indium chromium tin chloride InCrSn2Cl8 in P-1 | r²SCAN+U+rVV10 shifted to the HSE06 gap | long-wavelength refractive index 2.10 | high-frequency relative permittivity 4.43 | RI at 589 nm 2.20 | double refraction at long wavelengths 0.117 | birefringence at 589 nm 0.137 | threshold energy for direct absorption of 1 per micrometer 2.85 eV